BEEF-vdW predicts that a sheet of BiIn$_3$Sb$_2$Te$_9$ (Cm) (thickness of 2 layers) (remark: doubtful) has an electron affinity of 5.13 eV.